DFT results

formula & case & method & remark & lower limit of log10 of the uptake rate on Cu(111) over that on SiO2 (150 °C) & lower limit of log10 of the uptake rate on Cu(111) over that on SiO2 (250 °C) & upper limit of log10 of the uptake rate on Cu(111) over that on SiO2 (150 °C) & upper limit of log10 of the uptake rate on Cu(111) over that on SiO2 (250 °C) \\
\hline
clean Cu(111) compared with amorphous SiO$_2$ with an OH density of 4.1 nm⁻² & initial uptake of bis(cyclopentadienyl)dihydridomolybdenum with no inhibitor, precursor at 10 Pa & transition-state theory on optB88-vdW//r2SCAN+rVV10 (no better than guessing on published processes) & r2SCAN+rVV10 missed its lab check on sticking probabilities; first steps on ideal surfaces, not a film's selectivity; one patch of a glass that a learned potential made; the limits are for a further step that takes 1 s or no time; the slab has a lower form; this approach missed its lab check on selectivity; uptake on Cu(111) may be too high; uptake on SiO2 may be too high & 0.0 & 1.1 & 2.9 & 3.2 \\